Calculated properties

- BaP2O4H4 [Ccce], N substituting for O, 1 in 16: r2SCAN+D3(BJ) total magnetization of the cell 1 μB, highest spin moment of any atom 0.552 μB
- RbYTlInI6 [R3]: PET-MAD-S 1.6 (machine-learned potential) Hill-averaged shear modulus GH 1.71 GPa, E_VRH 4.86 GPa, elastic constant C11 13.42 GPa, elastic constant C12 11.95 GPa, elastic constant C13 8.58 GPa, elastic constant C33 9.98 GPa
- Hf2PtS4Se2 [P3m1], neutral S vacancy (site 4 of 4), 36-atom cell: vdW-DF2 (remark: doubtful: the moment doesn't fit the electron count, so bands are partly filled on this k-mesh) total magnetization of the cell 1.032 μB, highest spin moment of any atom 0.227 μB
- tetragonal CuHf5Rh4(110) slab [P4/mmm], 4.6 Å thin film: HISS vacuum work function 3.97 eV
- hexagonal Fe2MnNi [P-6m2], neutral Fe-on-Ni antisite, 36-atom supercell, elemental reference states: r2SCAN+rVV10 energy of formation -0.03 eV
- Sc2Rh3Sn2 [R3m], Si substituting for Sn (11-fold site), 1 in 8: DFT-HSE06 DOS near EF (about ±0.4 eV) 0.298 states/eV per atom
- stannite CdCu2S4Sn [I-42m], Hg atom occupying a Cu lattice site, site fraction 1/8: DFT-r2SCAN energy of substitution 1.42 eV
- monoclinic CaMg2Zn9 [C2/m], neutral Zn vacancy (site 2 of 3), 36-atom supercell, elemental reference states: DFT (LDA) (remark: doubtful: it includes the strain energy of another functional's geometry) energy of formation 0.65 eV